Computed values

When a vacuum-separated ZrO<sub>2</sub> (101) slab containing 6 cation planes and constructed from the tetragonal structure (space group P42/nmc) (indexed on a 3.6 × 3.6 × 5.2 Å cell, 1×2 cell, bare, doped with 2 Al for Zr and 1 O vacancy per 91 Å² cell, dopants in the outermost cation layer) is calculated with one-shot HSE06 on r²SCAN+rVV10 orbitals and geometries (remark: not checked against measurements), the solution energy relative to corundum and monoclinic ZrO<sub>2</sub> is 0.441 eV per Al.